Simulation summary

crystal & space group & system & theory & remark & result \\
\hline
amorphous 3:2:1 indium-gallium-zinc oxide & - & O atom (bonded to 1 In, 1 Ga and 1 Zn at 1.86 to 2.04 Å), sample 5, generated by quenching, no defect introduced & DFT-r2SCAN & such values missed their lab check; a learned potential made the glass & C_Q(¹⁷O) 3.91 MHz; asymmetry η$_{Q}$ of the quadrupole coupling tensor 0.84 \\
(110)-oriented germanium in which every top surface atom carries one H atom & - & etch step (*Ge)(*GeH)2Ge(NH2) + HCl(g) → (*Ge)(*GeH)GeCl(NH2) + *GeH2 (HCl breaking the Ge-Ge chain bond), A$_{cell}$ = 1.36 nm² & r2SCAN+rVV10 & this method missed its lab check on barriers; a higher saddle may lie on the way & relative TS energy (separated reactants = 0) 1.34 eV; reverse barrier height 0.58 eV \\
amorphous Ga$_{2}$O$_{3}$ & - & O atom (bonded to 3 Ga; 3.22 Å from the defect) at an O vacancy (charge 0; the missing O was bonded to 4 Ga; nearest metals Ga at 1.2 Å, Ga at 1.7 Å, Ga at 2.2 Å, Ga at 2.5 Å and Ga at 3.5 Å) & DFT-r2SCAN & not checked against measurements; a learned potential made the glass; with the core hole its sign may differ & O 1s BE shift (initial state only) vs. mean O BE of the defect-free film 0.00 eV; initial-state O 1s core-level shift (CLS) from the same atom's binding energy in the pristine structure 0.01 eV \\
diffusion of subsurface H toward the Si-terminated TaSi$_{2}$(10$\bar{1}$2) surface & - & H overlayer of areal density 9.8 nm⁻² (10 atoms per cell), most weakly held atom rising from its optimal site 2.15 to 4.3 Å beneath the surface to its optimal site no more than 2.15 Å beneath it, remainder left adsorbed & rev-vdW-DF2 & not checked against measurements; the saddle leads to a state with another adatom moved; not the effective barrier, as the route passes a lower minimum that would trap the atom & saddle-point energy relative to the initial site, ZPE not included 0.58 eV \\
reaction Ni(EtCp)2* + H* → Ni(EtCp)* + EtCpH* on Al-terminated Ni2Al3(10-11) & - & EtCpH: 1-ethylcyclopentadiene & rev-vdW-DF2 & this method missed its lab check; the path may rise further; only an estimate, as no saddle converged & barrier height from the separately adsorbed reactants 1.04 eV \\
V$_{2}$N & No. 162 & interstitial O (O$_{i}$) diffusion, transition state (highest barrier) for 3D diffusion, O surrounded by 6 V, host N off its lattice positions & DFT-r2SCAN & - & Bader charge on O -1.38 e; Bader atomic volume of oxygen 8.5 Å3 \\
aqueous scission of the silicon–nitrogen bond in Si(OH)$_{3}$-NHBH$_{2}$ (a molecular model for SiBN) by HF in the presence of H$_{3}$O⁺ & - & associative reaction path, 1 M etchant as a preformed complex, 3 added explicit waters & ωB97M-V/SMD//B3LYP-D4 & this method missed its lab check & electronic complexation energy (reactant complex minus separated reactants) -44.5 kJ mol⁻¹ \\
B substituted at the Cu position in non-crystalline Cu$_{50}$Zr$_{50}$ & - & mean value over the sites sampled & DFT-r2SCAN & not checked against measurements; a learned potential made the glass; only 2 sites gave a value; sites were chosen for an easy hop of the host's atom & E$_{m}$ (hop into adjacent Cu vacancy) 1.16 eV \\
In$_{2}$O$_{3}$:Ge (Ia-3, [Ge] = 4.8×10²⁰ cm⁻³, 1.56% of In sites) & - & neutral dopants periodically arranged on sites of symmetry -3 with 6-fold oxygen coordination, undoped lattice constants from r2SCAN, SOC omitted & LAK on r2SCAN geometries & not checked against measurements; another form is close in energy, and other methods may prefer it & electron Fermi energy (E$_{F}$ − E$_{c}$) from the unperturbed host band structure at the same carrier concentration 0.813 eV; DOS(E$_{F}$) of the pristine host under equivalent rigid-band electron doping 1.1e+21 per eV per cm³ \\
reaction Ti(N(CH3)2)2Cl2* → Ti(CH3NCH2)(N(CH3)2)Cl2* + H* on Si-terminated C54-TiSi2(111) precovered with 5.1 I per nm² & - & slab cell with a surface area of 1.36 nm² & RPBE//rev-vdW-DF2 & - & transition-state energy relative to the gas-phase reactant 1.95 eV \\
H_int in a-InGaSnZnO, In:Ga:Sn:Zn = 2:1:1:2 & - & sample #3, 145 atoms & HISS + transition-state theory with r2SCAN prefactors & a learned potential made the glass; the activation energy is too high, to judge by measurements on In-Ga-Zn oxides & lg(D / cm² s⁻¹) at 100 °C, Fermi level at E$_{C}$, with trapping at charge -1 -16.9; lg(D / cm² s⁻¹) at 200 °C, Fermi level at E$_{C}$, with trapping at charge -1 -13.6; lg(D / cm² s⁻¹) at 300 °C, Fermi level at E$_{C}$, with trapping at charge -1 -11.4; lg(D / cm² s⁻¹) at 400 °C, Fermi level at E$_{C}$, with trapping at charge -1 -9.9 \\
amorphous In-Ga-O with In:Ga = 2:1 & - & O atom (bonded to 3 In; 2.79 Å from the defect) at interstitial H (charge +1; as a hydroxyl; nearest metals In at 2.6 Å, In at 2.8 Å, In at 2.8 Å, Ga at 3.3 Å and In at 3.6 Å) & DFT-r2SCAN & not checked against measurements; a learned potential made the glass; without the cell's charged background, about 0.2 eV higher per unit of positive charge; with the core hole its sign may differ & O 1s BE shift (initial state only) vs. mean O BE of the defect-free film -0.53 eV; initial-state O 1s core-level shift (CLS) from the same atom's binding energy in the pristine structure -0.31 eV \\
AlN & - & Tc-on-Al substitution, q = +2, S = 1, approx. C3v & DFT-HSE06 & - & spin population summed over all Al atoms 0.12 electrons; spin population summed over all N atoms 0.40 electrons; spin population summed over all Tc atoms 1.48 electrons \\
a single Co adatom on Cu(111) with Cr in a quarter of its top layer & - & - & transition-state theory on RPBE with PBEsol's prefactor & not checked against measurements; functionals disagree on its spin; the added element's arrangement is assumed & surface-diffusion hop rate per path, lowest-barrier direction, 25 °C 2.1e+09 s⁻¹; surface-diffusion hop rate per path, lowest-barrier direction, 100 °C 7.7e+09 s⁻¹; surface-diffusion hop rate per path, lowest-barrier direction, 250 °C 3.3e+10 s⁻¹ \\
an In vacancy near the interface of Al2O3 on cation-terminated In0.5Ga0.5As(001) & - & 0.3 Å into the In0.5Ga0.5As from interface 2, the lower cation-terminated (001) face of In0.5Ga0.5As against Al2O3, at a site bonded to 2 As + 3 O & DFT-HSE06 & one site in one model; this method missed its lab check & isotropic hyperfine coupling constant A$_{iso}$ of the 75As nucleus with the most spin density, charge state -2 747.9 MHz \\
ZnO & - & pair made of a Zn-site vacancy and a Si-on-Zn substitution, C1 geometry, q = 0 & PBEsol at r2SCAN's lattice & further local modes may be missing & average Si–O bond length over 4 bonds to the defect Si 1.669 Å \\
4H-SiC & No. 186 & pair made of a Ti-on-Si substitution and an Al-on-Si substitution, 4H polytype, charge -1, on the Si site with 4 C at 1.89 to 1.90 Å and the Si site with 4 C at 1.88 to 1.89 Å, atom: Al with 4 C at 1.97 to 1.98 Å, part of the defect & DFT-r2SCAN & - & ground-state partial charge on aluminum from Bader analysis 2.29 e \\
decomposition of adsorbed Ir(CO)$_{3}$ to adsorbed Ir(CO)$_{2}$ and adsorbed CO on the Ir(100) surface & - & - & harmonic transition-state theory on optB88-vdW//rev-vdW-DF2 & the same calculation in rev-vdW-DF2 missed its lab check on barriers & base-10 logarithm of the forward reaction rate constant in s⁻¹ at 200 °C 12.4; base-10 logarithm of the forward reaction rate constant in s⁻¹ at 300 °C 12.6; base-10 logarithm of the forward reaction rate constant in s⁻¹ at 400 °C 12.7; base-10 logarithm of the per-site reverse rate constant in s⁻¹ at 300 °C and unit coverages 8.9 \\
amorphous In-Ga-Zn oxide (In:Ga:Zn = 4:1:1) & - & O atom (bonded to 2 In, 1 Ga and 1 Zn at 1.88 to 2.20 Å), defect-free, quenched sample 7 & DFT-r2SCAN & such values missed their lab check; a learned potential made the glass & C_Q(¹⁷O) -1.91 MHz; asymmetry η$_{Q}$ of the quadrupole coupling tensor 0.29 \\
MoCl$_{4}$ adsorbed on B-precovered Mo(321) with 16.2 B atoms per nm² & - & slab cell with a surface area of 1.11 nm² & RPBE//rev-vdW-DF2 & the same calculation in rev-vdW-DF2 missed its lab check on clean surfaces; a pose with a barely broken bond is lower; an adsorbed state may be short-lived; it may split as it lands; the search may have missed a lower arrangement of the layer & adsorption energy ΔE$_{ads}$ (exothermic negative) -1.64 eV; adsorption energy difference from the bare surface (positive if weaker) 2.22 eV \\
rhombohedral AlF$_{3}$ & - & Bi-on-Al substitution & DD-RSH-CAM & spin-orbit coupling matters here, and is left out; the host's gap may be too wide & trap level E$_{t}$ − E$_{v}$ (1+/0) 5.58 eV; trap depth E$_{c}$ − E$_{t}$ (1+/0) 9.95 eV; trap level E$_{t}$ − E$_{v}$ (0/2-) 12.57 eV; trap depth E$_{c}$ − E$_{t}$ (0/2-) 2.96 eV; trap level E$_{t}$ − E$_{v}$ (2-/4-) 14.40 eV; trap depth E$_{c}$ − E$_{t}$ (2-/4-) 1.12 eV \\
pristine hexagonal La$_{2}$O$_{3}$(0001) & - & Si atom (in Cl2HSi; bonded to H and 2 Cl, and to O of the surface) of reacted SiHCl3 (split into Cl2HSi (on La and O) and Cl (on La)), areal coverage of 0.83 per square nanometer & HSE06 ΔSCF on r2SCAN+rVV10 geometries & its lab check passed, but had no case like this; other products may be lower; a little less sure, as it converged slowly & E$_{B}$(Si 2p3/2) (adsorbate-free surface E$_{vac}$ = 0, calibrated to one experimental line) 107.41 eV \\
O-vacancy defect near the Hf$_{0.5}$Zr$_{0.5}$O$_{2}$(100) (orthorhombic)/SiO$_{2}$ (amorphous) interface & - & orthorhombic Hf$_{0.5}$Zr$_{0.5}$O$_{2}$ side, distance to interface 2 = 0.3 Å & HISS & one site in one model; the defect moves or rebonds away from this site; the same calculation in HSE06 missed its lab check & Fermi energy, from the orthorhombic Hf$_{0.5}$Zr$_{0.5}$O$_{2}$ VBM, at which charge states +2 and 0 are equally stable 4.52 eV \\
monoclinic HfO$_{2}$ & No. 14 & pair made of a W-on-Hf substitution and a Si-on-Hf substitution, spin-1 center in the -2 charge state, symmetry close to C1 & DD-PBE0 on HSE06 geometries & may be spin-contaminated & spin population summed over all Hf atoms 0.05 electrons; spin population summed over all O atoms 0.29 electrons; spin population summed over all Si atoms -0.59 electrons; spin population summed over all W atoms 2.25 electrons \\